* SiH(CH3)3* → Si(CH3)3* + H* on acac-precovered Ir(111) (3.1 acac/nm²), 1.61 nm² cell, acac: acetylacetonate: harmonic transition-state theory on RPBE//rev-vdW-DF2 (remark: the layer has a lower arrangement that the search missed; the barrier may be too high, as the path starts above the reactants' lowest state; the layer rearranges into a higher form than its reference, and a lower one may exist; the search may have missed a lower arrangement of the layer; may be too fast, as any rise to the separated fragments isn't counted; the reactant is unbound in this method, so this means little) log10 of the rate constant of the forward reaction in s⁻¹ at 200 °C -23.7, log10 of the rate constant of the forward reaction in s⁻¹ at 300 °C -17.9, log10 of the rate constant of the forward reaction in s⁻¹ at 400 °C -13.8
* the reaction Rh(C2H4)2(Cp)* → Rh(C2H4)2* + (Cp)* on Rh(111) precovered with 10.2 O per nm², 1.57 nm² cell: harmonic transition-state theory on RPBE//rev-vdW-DF2 (remark: includes a transfer of charge that depends on the cell, and is probably overstated; the barrier may be too high, as the path starts above the reactants' lowest state; DFT didn't follow the whole path; may be too fast, as any rise to the separated fragments isn't counted; the reactant is unbound in this method, so this means little) log10 of the rate constant of the forward reaction in s⁻¹ at 200 °C -3.5, log10 of the rate constant of the forward reaction in s⁻¹ at 300 °C -0.7, log10 of the rate constant of the forward reaction in s⁻¹ at 400 °C 1.3